First-principles data

Within HSE06@PBE, CdGeO₆SiZn (R3) is found to have a computed minimum direct band gap of 4.425 eV.
GeO₈SiZr₂ (I4̄) (ε_biax = +3% in the (110) plane, all other strains zero) was studied in HSE06@PBE, where its computed minimum direct band gap equals 5.827 eV.
Within HSE06+D3(BJ), Al2PAs (P3m1) is found to have a computed minimum direct band gap of 2.724 eV.
Within PBEsol+D3(BJ), CdHgS₄Zn₂ (P3m1) ((0001) plane strained biaxially by +1%) is found to have a computed minimum direct band gap of 0.839 eV.